Crystal & Space group & Functional & Energy of formation [eV per atom] \\
\hline
(SCl$_{3}$)(SO$_{3}$Cl) & P3, #143 & r2SCAN+D4 & -0.66 \\